With r²SCAN+rVV10 (on a learned potential's structures, which DFT didn't relax again where its forces were small, with any size correction from that potential's own relaxations), we obtain for CsKTl2Cl4 (I4mm) (ion: Cl, by: vacancy, directions: 3) an Em (Cl vacancy, 3D) of 0.17 eV. Calculations on Cs4PbCl6 (R-3c) with r²SCAN+rVV10 (on a learned potential's structures, which DFT didn't relax again where its forces were small, with any size correction from that potential's own relaxations) yield an Em (Cl vacancy, 3D) of 0.54 eV. With r²SCAN+rVV10 (on a learned potential's structures, which DFT didn't relax again where its forces were small, with any size correction from that potential's own relaxations), we obtain for CsTl3Cl4 (I4mm) (ion: Cl, by: vacancy, directions: 3) an Em (Cl vacancy, 3D) of 0.24 eV.